| Crystal | Space group | System | Method | Energy relative to the P1 order with 58% unlike pairs [meV/atom] |
|---|---|---|---|---|
| Mg5Zn3Se6Te2 | No. 1 | P1 order with 54% unlike pairs | LDA | 15.87 |